First-principles data

According to MACE-MPA-0 (machine-learned potential), strontium superoxide [C2/c, monoclinic] (remark: doubtful: it relaxed to a cell whose proportions differ from the given one's by over 8%) has a bulk modulus K of 52 GPa. According to SevenNet-0 (machine-learned potential), Ti3C2Ta [P63/mmc] has a bulk modulus K of 200 GPa. According to PBEsol, ZnCdTi4O10 [Amm2] has a bulk modulus K of 93 GPa. At the PET-OMat-S (machine-learned potential) level, Sn2CdPbS4 [C2/m, monoclinic] shows a bulk modulus K of 33 GPa. At the r2SCAN level, ordered In1.5Ga0.5NAs [Cmm2, orthorhombic] shows a bulk modulus K of 91 GPa. According to PBEsol, In2GaNSb2 [P-4m2] has a bulk modulus K of 63 GPa. At the PBEsol level, ordered In0.5Al1.5BAs3 [P3m1, trigonal] shows a bulk modulus K of 77 GPa. At the PET-OMat-S+D3(BJ) (machine-learned potential) level, ordered Cs0.5K0.5MgSb [P4mm, tetragonal] shows a bulk modulus K of 21 GPa. At the HSE06 level, Al4RhCu3 [Im-3m, cubic] shows a bulk modulus K of 146 GPa. According to PET-OMat-S (machine-learned potential), AlPd2La [Pmmn, orthorhombic] has a bulk modulus K of 76 GPa. At the PBEsol level, InZnLaSc [F-43m, cubic] shows a bulk modulus K of 64 GPa. According to PBEsol, Pb2H2O2ClBr [P3m1, trigonal] has a bulk modulus K of 42 GPa. At the PBEsol level, PdV2 [P4/nmm, tetragonal] shows a bulk modulus K of 201 GPa. At the HSE06 level, Cu4ZrIn [F-43m, cubic] shows a bulk modulus K of 124 GPa. According to r2SCAN, W3Nb [P4/mmm, tetragonal] has a bulk modulus K of 282 GPa. According to PET-OMat-S (machine-learned potential), Ta2TiCN2 [P3m1, trigonal] has a bulk modulus K of 280 GPa. At the SevenNet-0+D3(BJ) (machine-learned potential) level, TeP2O6F2 [P-3, trigonal] shows a bulk modulus K of 13 GPa. At the MACE-MPA-0+D3(BJ) (machine-learned potential) level, Al2AgNaS4 [I-4, tetragonal] shows a bulk modulus K of 54 GPa. At the PBEsol level, RuWTiC [P-6m2, hexagonal] shows a bulk modulus K of 277 GPa. At the PET-MAD-S 1.6 (machine-learned potential) level, ordered ZrCuGe0.5Si0.5P [P-4m2, tetragonal] shows a bulk modulus K of 125 GPa. According to PET-OMAD-S (machine-learned potential), ordered In0.375Ga0.375Al0.25As [R3m, rhombohedral] has a bulk modulus K of 59 GPa. According to PBEsol, RbNaLi2Te2 [P4mm] has a bulk modulus K of 16 GPa. According to PBEsol, Zr2ZnAl [Cmmm] has a bulk modulus K of 110 GPa. According to HSE06, In3Ag2Ir [P2/m, monoclinic] has a bulk modulus K of 92 GPa. According to rVV10, Sn2PtS6 [C2/m] has a bulk modulus K of 41 GPa. At the HSE06 level, HfTi2C3 [Immm, orthorhombic] shows a bulk modulus K of 261 GPa. At the PET-OMat-S (machine-learned potential) level, MoLaN2 [P4/mmm, tetragonal] shows a bulk modulus K of 177 GPa. According to PBEsol, HgNi4Sb [C2/m, monoclinic] has a bulk modulus K of 168 GPa. According to r2SCAN, Al2La6CO [Fm-3m, cubic] has a bulk modulus K of 65 GPa. At the rVV10 level, Cu2TeI5Br [P1, triclinic] shows a bulk modulus K of 19 GPa. At the PET-MAD-S 1.6 (machine-learned potential) level, ordered ZnS0.2Se0.8 [I-4m2, tetragonal] shows a bulk modulus K of 63 GPa. According to PBEsol, RuW2Nb2Ta [Cmmm, orthorhombic] has a bulk modulus K of 255 GPa.